DFT results

one-shot HSE06 on r²SCAN+rVV10 orbitals and geometries run on a free-standing (011) film of 8 cation layers cut from monoclinic (P21/c) Hf0.5Zr0.5O2, Hf and Zr in alternate planes, with 1 × (O added as a peroxide) on each face per 38 Å² cell (remark: not checked against measurements; the k-mesh can miss a band edge) finished: E_vac − E_VBM at the surface with the higher E_vac = 7.94 eV, ionization energy of the surface with the lower vacuum level = 7.80 eV, electron affinity of the surface with the higher vacuum level = 2.78 eV, electron affinity χ at the face with the lower vacuum level = 2.63 eV, calculated band gap (counting any surface states) = 5.17 eV